Within PBEsol, tetragonal Ti9Si7 (space group I-42m) is found to have a bulk elastic modulus of 154 GPa.
Within r2SCAN+D4, trigonal PtTe (space group P-3m1) is found to have a bulk elastic modulus of 58 GPa.